Computed values

Compound & Symmetry & Theory & Remark & net spin moment [μB/atom] \\
\hline
Pt3Nb5 & Fmmm & r2SCAN meta-GGA & - & 0.00 \\
Mo3Si4 & I4/mmm & DFT (PBEsol) & - & 0.00 \\
K3Ta3O12B2 & P-62m & r2SCAN meta-GGA & - & 0.00 \\
Cu2CaSi & P63/mmc & r2SCAN meta-GGA & - & 0.00 \\
ScTiN & Imma & r2SCAN meta-GGA & - & 0.00 \\
CuBS2 & I-42d & r2SCAN meta-GGA & - & 0.00 \\
NbIr2B2 & Cc & r2SCAN meta-GGA & - & 0.00 \\
AgI2 & R-3m & r²SCAN+rVV10 & - & 0.00 \\
PaThSbTe & F-43m & r²SCAN+rVV10 & - & 0.00 \\
Pr2ScRhO6 & P21/c & r2SCAN meta-GGA & 4f moments left out & 0.00 \\
HoPS4 & I41/acd & r²SCAN+rVV10 & 4f moments left out & 0.00 \\
GaMgSi & P4/nmm & r2SCAN meta-GGA & - & 0.00 \\
Cd2Sr2I & P63/mmc & r²SCAN+rVV10 & - & 0.00 \\
Cd4RhCsAs2 & P4/mmm & r2SCAN meta-GGA & - & 0.00 \\
ZnCu3Mg2 & R-3m & DFT (PBE) & - & 0.00 \\
GaMo2C MAX phase & - & r2SCAN meta-GGA & - & 0.00 \\
Li2ScIn & Fm-3m & DFT (PBE) & - & 0.00 \\
Hg2SrGe2 & I4/mmm & r2SCAN meta-GGA & - & 0.00 \\
Ga4MgN4 & R3m & HSE06 hybrid DFT & - & 0.00 \\
TiH2 (titanium hydride) & P-62m & r2SCAN meta-GGA & the magnetic order is undecided & 0.09 \\
Hg2P3Cl & C2/c & HSE06 hybrid DFT & - & 0.00 \\
AlCoZr & Cmcm & DFT (PBE) & - & 0.00 \\
SnAlGaSb2 & Pnma & HSE06+D3 & - & 0.00 \\
ordered K0.5Na0.5IO3 & R3 & r²SCANh & - & 0.00 \\
K3RbS3Cl2 & Pmn21 & r²SCAN+rVV10 & - & 0.00 \\
Cd5(BO3)3Br & Cm & r2SCAN meta-GGA & - & 0.00 \\
AlGeO4B & Pnma & r2SCAN meta-GGA & - & 0.00 \\
CaNa & Pm-3m & r2SCAN meta-GGA & - & 0.00 \\
PdBaP & P213 & r2SCAN meta-GGA & - & 0.00 \\
epsilon-InNi & - & r2SCAN meta-GGA & - & 0.00 \\
GeS (germanium monosulfide) & Imm2 & r²SCAN+D4 & - & 0.00 \\
NbP2 (niobium diphosphide) & C2/m & r2SCAN meta-GGA & - & 0.00 \\